Q: What does HISS + one-dimensional multiphonon theory with HSE06 coupling give for Al on Hf's site next to a vacancy of O in monoclinic HfO2 in P21/c (on the O site with 3 Hf neighbours at a mean 2.08 Å, net spin 1 μB at charge +2 and 0 μB at charge +1, in a metastable form at charge +1) (remark: the host also self-traps holes; from an extrapolated curve; such values missed their lab check badly, and real capture can be far faster)?
A: The hole capture cross section by direct multiphonon emission at 300 K for the defect in charge state +1 is 7.8e-18 cm².

Task: estimate the r2SCAN + one-dimensional multiphonon theory with HSE06 coupling result for As on N's site next to F on N's site in wurtzite GaN in P63mc (net spin 1 μB at charge +1 and 0 μB at charge 0) (remark: one charge is never the lowest (negative U); near or past the s-wave limit, so it only shows fast capture; such values missed their lab check badly, and real capture can be far faster).
Answer: direct multiphonon-emission cross section for conduction-band electron capture at 300 K, q = +1 1.1e-12 cm²

Task: estimate the DD-r2SCAN + one-dimensional multiphonon theory with HSE06 coupling result for a Co atom occupying a Ti lattice site in anatase (TiO$_{2}$) (net magnetization 3 μB (q = 0), 4 μB (q = -1), metastable geometry for q = 0) (remark: the same atoms are lower as another defect; a lower electronic state was found; other routes probably dominate; depends on where the coupling is taken; such values missed their lab check badly, and real capture can be far faster).
Answer: direct multiphonon-emission cross section for conduction-band electron capture at 300 K, q = 0 1.1e-23 cm²

Q: What does HSE06 + one-dimensional multiphonon theory give for substitutional Bi adjacent to a native Si interstitial in Si-I (net magnetization 0 μB (q = +1), 1 μB (q = 0), metastable geometry for q = 0) (remark: from an extrapolated curve; such values missed their lab check badly, and real capture can be far faster)?
A: The direct multiphonon-emission cross section for conduction-band electron capture at 300 K, q = +1 is 1.8e-14 cm², the direct multiphonon-emission cross section for conduction-band electron capture at 150 K, q = +1 is 1.3e-14 cm², the direct multiphonon-emission cross section for conduction-band electron capture at 450 K, q = +1 is 1.9e-14 cm², the direct multiphonon rate coefficient for electron capture at T = 300 K into the defect with initial charge q = +1 is 3.7e-07 cm³/s and the E$_{a}$ of the electron capture cross section around 300 K, defect initially in charge state +1 is 0.01 eV.

Task: estimate the r2SCAN + one-dimensional multiphonon theory with HSE06 coupling result for Ti on Si's site next to a vacancy of Si in 4H-SiC in P63mc (on the hexagonal site of Si and the quasi-cubic site of Si, net spin 3 μB at charge -1 and 2 μB at charge -2) (remark: the same atoms are lower as another defect; the spin is unsure; other routes probably dominate; such values missed their lab check badly, and real capture can be far faster).
Answer: direct multiphonon-emission cross section for conduction-band electron capture at 300 K, q = -1 7.1e-21 cm² and hole capture cross section by direct multiphonon emission at 300 K for the defect in charge state -2 1.9e-24 cm²

Task: estimate the DD-r2SCAN + one-dimensional multiphonon theory with HSE06 coupling result for a Ta atom occupying an Al lattice site in corundum (Al$_{2}$O$_{3}$) (net magnetization 1 μB (q = -3), 0 μB (q = -4), metastable geometry for q = -3) (remark: one charge is never the lowest (negative U); an unsure charge correction; other routes probably dominate; the repulsion is overstated; such values missed their lab check badly, and real capture can be far faster).
Answer: direct multiphonon-emission cross section for conduction-band electron capture at 300 K, q = -3 5.5e-24 cm²